Formula & Space group & Case & experiment & Functional & Remark & Result \\
\hline
Cd$_{2}$Hg$_{2}$MgZnTe$_{6}$ & C2, no. 5 & - & - & DFT (r2SCAN) & - & density 6.048 g/cm³; mean distance to the nearest neighbour 2.761 Å; lattice constant a 6.482 Å; lattice constant b 19.35 Å; lattice constant c 6.485 Å; β of the conventional cell 90.03 ° \\
delafossite PdCoO$_{2}$ & R$\bar{3}$m, no. 166 & - & - & DFT (LDA) & doubtful & density of states within about 0.4 eV of the Fermi level 0.306 states/eV per atom \\
Ge$_{3}$N$_{4}$ & I$\bar{4}$3d, no. 220 & - & - & HSEsol & - & calculated widest gap near the Fermi level 3.439 eV; calculated gap between filled and empty levels 3.439 eV \\
Hf$_{4}$CN$_{3}$ & Pm$\bar{3}$m, no. 221 & neutral C vacancy, 32-atom cell, chemical potentials of the pure elements & - & DFT-PBE & doubtful & formation energy 1.83 eV \\
PbCdTe2 & - & sheet & - & PBE+D3(BJ) & - & calculated gap between filled and empty levels 0.000 eV \\
WZrS$_{3}$Se & P3m1, no. 156 & neutral Zr on the W site, 24-atom cell, chemical potentials of the pure elements & - & PBE+D3(BJ) & - & formation energy -1.50 eV \\
ordered TiGa$_{0.5}$Al$_{0.5}$ & P4/mmm, no. 123 & (110) slab, 6.0 Å thick & - & PET-OMat-S (machine-learned potential) & - & surface energy 1.51 J/m² \\
Li$_{2}$Mg intermetallic & Cmcm, no. 63 & (100) slab, 4.9 Å thick & - & DFT (r2SCAN) & - & surface energy 0.47 J/m² \\
AgCuAl$_{2}$ intermetallic & R3m, no. 160 & - & - & DFT-PBEsol & - & density of states within about 0.2 eV of the Fermi level 0.295 states/eV per atom; mean Fermi velocity 8.143 10⁵ m/s \\
lithium manganese oxide (Li$_{2}$MnO$_{2}$) & P$\bar{3}$m1, no. 164 & (0001) slab, 15.7 Å thick & - & PW91 & doubtful: it includes the strain energy of another functional's geometry & surface energy 0.47 J/m² \\
1T-PtSe$_{2}$ & - & neutral interstitial H atom, 27-atom supercell, Pt-rich conditions & - & optB88-vdW & doubtful: it includes the strain energy of another functional's geometry & formation energy 1.18 eV \\
niobium molybdenum rhenium sulfide (NbMoReS$_{6}$) & Cm, no. 8 & nanosheet, 1-layer-thick film & - & PBE+D3(BJ) & - & hole mass (harmonic mean over directions) 2.880 m_e \\
PbCdI4 & P3m1 & neutral Cd-on-Pb antisite, 24-atom cell, from the pure elements & - & r2SCAN+rVV10 & doubtful: it includes the strain energy of another functional's geometry & formation energy 0.12 eV \\
CuAl2-type FeSn$_{2}$ & - & - & - & DFT (LDA) & not the ground state & calculated band gap 0.00 eV \\
Sb$_{2}$Se$_{2}$Te & R3m, no. 160 & nanosheet, 3 monolayers & - & hybrid DFT (HSE06) & doubtful & electron affinity 4.13 eV \\
2H-SiC & P6$_{3}$mc, no. 186 & neutral C vacancy, 36-atom supercell & undoped SiC (2H, P63mc): band gap 3.3 eV (indirect) & PBE+D3(BJ) & - & calculated widest gap near the Fermi level 1.186 eV; calculated gap between filled and empty levels 0.000 eV \\